First-principles data

amorphous form of InGaZnO4, 11 O atoms (those within 4 Å of the defect) at interstitial H (charge -1; as H on metal; nearest metals In at 1.7 Å, Ga at 2.4 Å, In at 2.6 Å, In at 3.1 Å and In at 3.2 Å)
functional: r2SCAN
remark: not checked against measurements; a learned potential made the glass; usually not the lowest form at this charge; without the cell's charged background, about 0.2 eV higher per unit of positive charge
mean initial-state O 1s binding-energy shift (relative to the same atoms without the defect): -0.23 eV